Simulation summary

Formula  Symmetry  Functional  Heat of formation [eV/atom]
ZnScZr2N2  P63/mmc  r²SCAN  -1.40
GaFeCu2O4  P2/m, no. 10  r²SCAN  -1.35
ErTi31C31H  C2/m  r²SCAN  -0.94
CuIn31P31I  R3m  r²SCAN+rVV10  -0.34
IrSi5P3  P1  r²SCAN  -0.38
Zr2SbN2  P63/mmc  r²SCAN  -1.46
Ti16Sr15GeO48  Fmm2, no. 42  r²SCAN  -3.38
In4As3P  P-43m  r²SCAN+rVV10  -0.35